Calculated properties

clean (110) surface of molybdenum, reaction MoCl5 → MoCl5* (between the inhibitors) at a full inhibitor layer of butylamine (bound by BuNH2 → C4H10N* + ½ H2; 5.9 per nm²), surface cell area 1.54 nm²; rev-vdW-DF2//r2SCAN+rVV10 (remark: not checked against measurements; the inhibitors move aside, over an unknown barrier); E(adsorbed products) − E(separated reactants) -2.98 eV